HSE06 gives a freestanding sheet of BiAs₂SbSe₃Te₃ (remark: doubtful: it includes the strain energy of another functional's geometry) an energy of mixing from Bi3SbSe3Te3 and As3SbSe3Te3 as such sheets of 7.235 meV/atom.